| compound | space group | system | functional | remark | result |
|---|---|---|---|---|---|
| Ge1 Li2 S3 Se1 Th1 | Pm, monoclinic | - | HSE06 | - | mean atomic volume 22 Å^3/atom |
| TiWNi2Zn2 | P-3m1 | - | r2SCAN | - | density of electronic states g(E) within roughly 0.2 eV on either side of the Fermi level 0.379 states/eV per atom; Drude plasma energy ħω_p averaged over directions 3.390 eV; unscreened plasma energy in the basal plane 3.026 eV; ħω_p,c 4.022 eV; direction-averaged ρλ 17.19 10⁻¹⁶ Ω m²; bulk resistivity × MFP, basal plane 20.22 10⁻¹⁶ Ω m² |
| AuAlS2 | P2/c | - | N12 | - | B0 86 GPa |
| MgTiAuCu | F-43m | - | HSE06 | doubtful: it includes the strain energy of another functional's geometry | formation energy per atom -0.3 eV per atom |
| C4 Mo1 Si2 Ti1 | P3m1, trigonal | P = 8 GPa | HSE06 | - | mean atomic volume 11 Å^3/atom |
| Ba2 Ge1 S4 | Ama2, orthorhombic | with the lattice vectors of Ba2SiS4 | HSE06 | - | calculated lowest direct bandgap 3.899 eV |
| Pd2In3 | P-3m1 | -2.4% uniaxial strain along [0001] | MACE-MPA-0 (machine-learned potential) | - | wavenumber of the lowest-lying optical phonon at the Brillouin zone centre (negative if imaginary) 77.93 cm^-1 |
| In3Al2As5 | R3m | - | evGW0@r²SCAN | - | calculated lowest direct bandgap 1.100 eV |
| Sr2BiSbO6 | R-3 | at 2 GPa | PBEsol | - | wavenumber of the lowest-lying optical phonon at the Brillouin zone centre (negative if imaginary) 72.40 cm^-1; mean electronic dielectric constant ε∞ 5.107; orientationally averaged refractive index in the long-wavelength limit 2.260; birefringence Δn (ne − no) -0.102 |
| alpha-Ga2O3 | R-3c | - | HSEsol | doubtful: it includes the strain energy of another functional's geometry | ΔE relative to C2/m 16.24 meV atom⁻¹ |
| SrCaNI | P-6m2 | - | GLLB-SC | - | calculated VBM–CBM gap 4.4 eV |
| Cs1 Mg1 N3 O6 | R3, rhombohedral | - | MACE-MPA-0 (machine-learned potential) | - | B0 31 GPa |